triclinic ScPSe3S in No. 2 was studied in r²SCAN+rVV10, where its pressure derivative of the band gap equals -83.9 meV/GPa, its calculated hydrostatic deformation potential of the gap (dE_g/dlnV) equals 1.66 eV, its calculated hydrostatic deformation potential of the lowest direct gap (dE/d ln V) equals 1.51 eV and its incompressibility K equals 19.8 GPa.
Within DFT-r2SCAN, K2TiSi3O9·H2O in P212121 is found to have a pressure derivative of the band gap of 35.6 meV/GPa, a calculated hydrostatic deformation potential of the gap (dE_g/dlnV) of -2.00 eV, a calculated hydrostatic deformation potential of the lowest direct gap (dE/d ln V) of -2.02 eV and an incompressibility K of 56.3 GPa.
NaCeP2O7 in Pnma was studied in r²SCAN+U, where its pressure derivative of the band gap equals -3.7 meV/GPa, its calculated hydrostatic deformation potential of the gap (dE_g/dlnV) equals 0.26 eV, its calculated hydrostatic deformation potential of the lowest direct gap (dE/d ln V) equals 0.21 eV, its logarithmic derivative of the magnetic moment with respect to volume equals 0.02 and its incompressibility K equals 71.4 GPa.
tetragonal Rb2MnV2O7 in No. 136 was studied in r²SCAN+U, where its pressure derivative of the band gap equals -4.2 meV/GPa, its calculated hydrostatic deformation potential of the gap (dE_g/dlnV) equals 0.15 eV, its calculated hydrostatic deformation potential of the lowest direct gap (dE/d ln V) equals 0.07 eV, its logarithmic derivative of the magnetic moment with respect to volume equals 0.04 and its incompressibility K equals 36.7 GPa.
Within r²SCAN+rVV10, triclinic AuS2O6F2 in No. 2 is found to have a pressure derivative of the band gap of -6.9 meV/GPa, a calculated hydrostatic deformation potential of the gap (dE_g/dlnV) of 0.10 eV, a calculated hydrostatic deformation potential of the lowest direct gap (dE/d ln V) of 0.06 eV, a logarithmic derivative of the magnetic moment with respect to volume of 0.00 and an incompressibility K of 14.5 GPa.
Within DFT-r2SCAN, NaAgSe in P4/nmm is found to have a pressure derivative of the band gap of 28.5 meV/GPa, a calculated hydrostatic deformation potential of the gap (dE_g/dlnV) of -1.14 eV, a calculated hydrostatic deformation potential of the lowest direct gap (dE/d ln V) of -1.14 eV and an incompressibility K of 40.1 GPa.
Within DFT-r2SCAN, tetragonal magnesium gallium sulfide (MgGa2S4) in No. 111 is found to have a pressure derivative of the band gap of 84.3 meV/GPa, a calculated hydrostatic deformation potential of the gap (dE_g/dlnV) of -4.23 eV, a calculated hydrostatic deformation potential of the lowest direct gap (dE/d ln V) of -3.89 eV and an incompressibility K of 50.2 GPa.
Within DFT-r2SCAN, triclinic Rb4SnO4 in No. 2 is found to have a pressure derivative of the band gap of 84.0 meV/GPa, a calculated hydrostatic deformation potential of the gap (dE_g/dlnV) of -2.79 eV, a calculated hydrostatic deformation potential of the lowest direct gap (dE/d ln V) of -2.91 eV and an incompressibility K of 33.3 GPa.
rhombohedral AgCuF6 in No. 148 was studied in DFT-r2SCAN, where its pressure derivative of the band gap equals 29.3 meV/GPa, its calculated hydrostatic deformation potential of the gap (dE_g/dlnV) equals -0.81 eV, its calculated hydrostatic deformation potential of the lowest direct gap (dE/d ln V) equals -0.28 eV, its logarithmic derivative of the magnetic moment with respect to volume equals -0.62 and its incompressibility K equals 27.6 GPa.
Within DFT-r2SCAN, monoclinic LuAM (Lu4Al2O9) in No. 14 is found to have a pressure derivative of the band gap of 18.7 meV/GPa, a calculated hydrostatic deformation potential of the gap (dE_g/dlnV) of -2.83 eV, a calculated hydrostatic deformation potential of the lowest direct gap (dE/d ln V) of -2.83 eV and an incompressibility K of 151 GPa.
Within DFT-r2SCAN, LiBa2Si3 in Fddd is found to have a pressure derivative of the band gap of -10.3 meV/GPa, a calculated hydrostatic deformation potential of the gap (dE_g/dlnV) of 0.43 eV, a calculated hydrostatic deformation potential of the lowest direct gap (dE/d ln V) of 0.28 eV and an incompressibility K of 41.9 GPa.
trigonal SrZn2As2 in No. 164 was studied in DFT-r2SCAN, where its pressure derivative of the band gap equals 42.4 meV/GPa, its calculated hydrostatic deformation potential of the gap (dE_g/dlnV) equals -2.61 eV, its calculated hydrostatic deformation potential of the lowest direct gap (dE/d ln V) equals -2.51 eV and its incompressibility K equals 61.6 GPa.
Within r²SCAN+rVV10, monoclinic Sb2TeS2 in No. 12 is found to have a pressure derivative of the band gap of -11.2 meV/GPa, a calculated hydrostatic deformation potential of the gap (dE_g/dlnV) of 0.18 eV, a calculated hydrostatic deformation potential of the lowest direct gap (dE/d ln V) of 0.09 eV and an incompressibility K of 16.3 GPa.
Within r²SCAN+U, monoclinic Li2NiO3 in No. 12 is found to have a pressure derivative of the band gap of 8.6 meV/GPa, a calculated hydrostatic deformation potential of the gap (dE_g/dlnV) of -1.13 eV, a calculated hydrostatic deformation potential of the lowest direct gap (dE/d ln V) of -1.38 eV and an incompressibility K of 132 GPa.
monoclinic C6H6N2O4 in No. 7 was studied in r²SCAN+rVV10, where its pressure derivative of the band gap equals -58.6 meV/GPa, its calculated hydrostatic deformation potential of the gap (dE_g/dlnV) equals 1.08 eV, its calculated hydrostatic deformation potential of the lowest direct gap (dE/d ln V) equals 1.12 eV and its incompressibility K equals 18.4 GPa.
Within r²SCAN+rVV10, orthorhombic Ca5Ga2Sb6 in No. 55 is found to have a pressure derivative of the band gap of -7.9 meV/GPa, a calculated hydrostatic deformation potential of the gap (dE_g/dlnV) of 0.35 eV, a calculated hydrostatic deformation potential of the lowest direct gap (dE/d ln V) of 0.47 eV and an incompressibility K of 43.7 GPa. Experiment gives Ca5Ga2Sb6 (Pbam) a bulk modulus of 40.9 GPa (speed of sound).